Calculated properties

We ran PET-OMAD-S+D3(BJ) (machine-learned potential) on a two-dimensional (2D) nanosheet of Ga₃Te₂Se (+4.5% in-plane biaxial strain) and found that its energy relative to the unstrained cell is 24.50 meV/atom and its mean in-plane stress, positive in tension is 2.143 N/m.

We ran DFT (PBE) on Ni₅Pd₃Si₈ in Pm (+3% biaxial strain in (010), no Poisson relaxation) and found that its mean distance to the nearest neighbour is 2.371 Å, its shortest distance from Si to its first shell of neighbours is 2.319 Å and its longest distance from Si to its first shell of neighbours is 2.777 Å.